First-principles data

We ran r²SCAN on epsilon-Ti$_{2}$N [P4$_{2}$/mnm] and found that its DOS within ~0.2 eV of E$_{F}$ is 0.458 states/eV per atom.

We ran GGA-PBEsol on the (110) surface of TiMoN [I41md] (5.9 Å film) and found that its DOS within ~0.2 eV of E$_{F}$ is 0.952 states/eV per atom.